DFT results

At the r²SCAN level, interfacial Zr in the Mo(110)/N-TiN(111) coincidence interface (N-terminated TiN) (one solute atom per 0.98 nm², matched at 14:13 surface cells, rotated by 0.8°, TiN strained by 0.2% and -2.7%) (remark: not checked against measurements; an idealized interface, with no sites tried inside the TiN; the fracture surfaces are metastable) shows an E_seg,FS (solute, bulk Mo substitutional site to TiN fracture surface, negative if bound) of -4.34 eV. At the r²SCAN level, interfacial Ag at coincident Mo(110)/3C-SiC(111) (Si-terminated) (one solute atom per 0.84 nm², matched at 6:5 surface cells, rotated by 19.5°, SiC strained by 2.3% and 0.2%) (remark: not checked against measurements; an idealized interface, with no sites tried inside the SiC) shows a surface segregation energy E_seg^surf relative to substitution in bulk Mo, solute on the Mo fracture surface (negative if bound) of -1.96 eV. At the r²SCAN level, Ir at the Σ9 (221)[1-10] symmetric tilt grain boundary in bcc Mo (one solute atom per 0.89 nm²) (remark: not checked against measurements) shows a segregation energy to the free surface, referenced to a substitutional solute in bulk Mo, most favourable site on either fracture surface (negative favours segregation) of -1.03 eV.